Calculated properties

Q: What does r2SCAN give for Ge3HoNi(131) (Cmmm) (no spin)?
A: The specific surface energy is 1.09 J m-2.

Q: What does r²SCAN+rVV10 give for B3CHf3 (Cmcm)?
A: The calculated VBM–CBM gap is 0.00 eV.